First-principles data

Compound; System; Theory; Remark; Isotropic ²⁷Al HFCC [MHz]; Axial part b of the aluminum-27 hyperfine interaction (A∥ = A_iso + 2b) [MHz]
2H-aluminum nitride; (C_N + C_N) complex, charge +1, spin 1/2, about Cs symmetry, nucleus: Al with 3 N at 1.86 to 1.91 Å and 1 C at 2.16 Å, 2.16 Å from the atom with the most spin, mean of 2 alike; r2SCAN on HSE06 geometries; "this charge is never the stable one; the isotropic part lacks core polarization"; 74.2; 8.89